Calculated properties

[HSE06] wurtzite GaN (P63mc), Fe on Ga's site next to Li on Ga's site, charge -1, spin 3, about Cs symmetry, nucleus: Ga with 4 N at 1.90 to 1.98 Å, 3.15 Å from the atom with the most spin, mean of 2 alike (remark: a state with opposed spins is lower; not HSE06's ground state; the isotropic part lacks core polarization): A_iso(⁶⁹Ga) = 11.6 MHz, ⁶⁹Ga anisotropic hyperfine parameter b (A∥ = a + 2b) = 1.24 MHz
[PBEsol on HSE06 geometries] β-gallium sesquioxide (C2/m), Bi replacing Ga (Bi_{Ga}), charge +1, spin 1/2, on the Ga site with 6 O at a mean 2.00 Å, about Cs symmetry, nucleus: Ga with 6 O at 1.91 to 2.12 Å, 3.16 Å from the atom with the most spin, mean of 2 alike (remark: the isotropic part lacks core polarization): A_iso(⁶⁹Ga) = 0.58 MHz, ⁶⁹Ga anisotropic hyperfine parameter b (A∥ = a + 2b) = 0.41 MHz